First-principles data

Si(001)-2×1 surface without adsorbates, band of the rock of CH3 bonded to Si (mixed with the wag of SiH2 bonded to C and Ge; 2 modes per cell) at the reacting site after the step SiH3CH3(g) → SiH2CH3* + H* (at neighbouring atoms of two dimers in one row (bare Ge and bare Ge)), 2.4 nm² cell
functional: PBEsol
remark: the product may have lower forms
harmonic wavenumber (intensity-weighted mean): 814 cm-1

Q³ α-cristobalite SiO2(101) surface (4.9 SiOH nm⁻²), band of the symmetric Mo-Cl stretch of Cl bonded to Mo (one mode per cell) at the reacting site before the step O-MoCl4* + H2O → O-MoCl3(OH)* + HCl (earlier: MoCl5 binds at O-H and loses Cl as HCl), 1.6 nm² cell
functional: rev-vdW-DF2
remark: such values missed their lab check in r2SCAN+rVV10; less sure, as it couples to atoms that were held
harmonic wavenumber: 391 cm-1